Calculated properties

Within DD-PBE0, C₃H₇PO₂ (P1̄, no. 2) (under 2 GPa) is found to have a calculated band-gap energy of 7.1 eV. Within DFT-PBEsol, ordered Ga₀.₂₅Al₀.₇₅Sb₀.₂₅P₀.₂₅As₀.₅ (Imm2, no. 44) (Imm2 ordering, 100% unlike pairs) is found to have a Vickers hardness (empirical model) of 5.776 GPa, an aggregate compressional wave velocity VP of 5.485 km/s, a vt (polycrystal) of 3.098 km/s and an elastic Debye temperature θD of 357.6 K. KGeVCl₆ (C2, no. 5) (parallel spins) was studied in SCAN0, where its calculated band-gap energy equals 3.0 eV. HfZrTiO₆ (I4mm, no. 107) was studied in r2SCAN+rVV10 (remark: doubtful), where its hole effective mass (harmonic mean over directions) equals 0.647 m_0. AgCuAl2S4 (I-42m) was studied in DFT-PBEsol, where its E_form equals -0.8 eV per atom. Within DFT-r2SCAN, WGe2 (I4/mmm) (+2.4% biaxial strain in the (001) plane) is found to have an electronic density of states near the Fermi level (within about 0.2 eV) of 0.184 states/eV per atom, a mean carrier speed at the Fermi energy of 4.350 10⁵ m/s, a strain energy Es of 21.97 meV per atom and an average in-plane normal stress (+ tensile, − compressive) of 9.346 GPa. SeO₂ (Pmc2₁, no. 26) was studied in rev-vdW-DF2 (remark: doubtful: it relaxed to a cell whose proportions differ from the given one's by over 8%), where its strong optical absorption onset E_onset at 10 μm⁻¹ equals 3.808 eV, its R(589 nm) equals 16.61 %, its refractive index at 589 nm equals 2.376, its optical constant k at λ = 589 nm equals 0.000, its refractive index at 193 nm equals 1.776 and its optical constant k at λ = 193 nm equals 1.583. In the lab, SeO2 (P42/mbc) shows a refractive index of 1.76 (at 589 nm). Within DFT-PBEsol, IrCuZnGa (I4̄m2, no. 119) ((001) biaxial strain, ε = +1.2%) is found to have a volume per atom of 13 A^3/atom. Within vdW-DF, RuIr (P3̄m1, no. 164) is found to have a mean carrier speed at the Fermi energy of 4.805 10⁵ m/s. Within HSE06+D3(BJ), VSnTaS₆ (Cm, no. 8) is found to have a magnetic moment of 0.2 μB/atom. TaMnIr6 (P4/mmm) (spins parallel) was studied in WC, where its maximum local spin moment equals 2.887 Bohr magnetons. Cd₂CoC₁₀N₄O₈H₁₄Cl₄ (P1̄, no. 2) was studied in BEEF-vdW, where its calculated band-gap energy equals 1.0 eV. Within PET-MAD-S 1.6 (machine-learned potential), ordered Mg₀.₆Hg₀.₄Se (I4̄m2, no. 119) is found to have a bulk modulus B0 of 47 GPa. TiCo₈ (I4/mmm, no. 139) (under uniaxial strain of -2.4% in the [001] direction) was studied in mBEEF (remark: doubtful), where its electronic density of states near the Fermi level (within about 0.2 eV) equals 0.641 states/eV per atom, its spin polarization near the Fermi level equals -63.41 % and its maximum local spin moment equals 1.654 Bohr magnetons. ordered Ga₀.₂₅Al₀.₇₅P₀.₇₅As₀.₂₅ (Pm, no. 6) was studied in GFN1-xTB (tight binding), where its volume per atom equals 22 A^3/atom. V₃Fe₂Pt (P3m1, no. 156) was studied in MACE-MPA-0 (machine-learned potential), where its volume per atom equals 13 A^3/atom.